{"compound": "TiSn2S6", "system": "sheet", "method": "LAK", "electron affinity [eV]": 5.79}
{"compound": "WSTe", "system": "sheet", "method": "HSE06+D3(BJ)", "remark": "doubtful", "electron affinity [eV]": 3.76}
{"compound": "Ga6Te3Se2S", "system": "sheet, +6% uniaxial strain along a shortest lattice vector", "method": "PBE+D3(BJ)", "remark": "doubtful", "electron affinity [eV]": 4.60}
{"compound": "CaH₄ZnO₄", "system": "two-dimensional crystal, -0.5% biaxial strain in its plane", "method": "rev-vdW-DF2", "electron affinity [eV]": 0.99}
{"compound": "GaSbTe₃", "system": "two-dimensional crystal", "method": "rev-vdW-DF2", "electron affinity [eV]": 4.79}
{"compound": "PdPtSe₂S₂", "system": "two-dimensional crystal, +1.5% uniaxial strain along a shortest lattice vector", "method": "HSE06@PBE", "electron affinity [eV]": 3.96}
{"compound": "vanadium disulfide", "system": "two-dimensional crystal", "method": "r²SCAN", "electron affinity [eV]": 5.67}
{"compound": "ordered WS₀.₅Se₁.₅", "system": "two-dimensional crystal", "method": "LDA", "remark": "doubtful", "electron affinity [eV]": 3.66}
{"compound": "Al3Se2S", "system": "sheet", "method": "r2SCAN+D3(BJ)", "electron affinity [eV]": 3.83}
{"compound": "ordered PbS₀.₅Se₀.₅", "system": "two-dimensional crystal", "method": "LDA", "electron affinity [eV]": 3.30}
{"compound": "zirconium nitride bromide", "system": "two-dimensional crystal", "method": "MS2", "electron affinity [eV]": 4.53}
{"compound": "TiSeTe", "system": "sheet", "method": "PBE", "electron affinity [eV]": 5.15}